Calculated properties

| crystal | case | method | remark | As–Si distance for the bond formed in the reaction, in the product [Å] | H–Si distance for the bond formed in the reaction, in the product [Å] |
|---|---|---|---|---|---|
| clean Si(001)-2×1 | reaction AsH3(g) → AsH2* + H* (dissociative adsorption) at facing atoms of two dimer rows (bare Si and bare Si), 2.36 nm² cell | r²SCAN+rVV10 | a state with two lone dangling bonds may have a lower, spin-polarized form | 2.38 | 1.49 |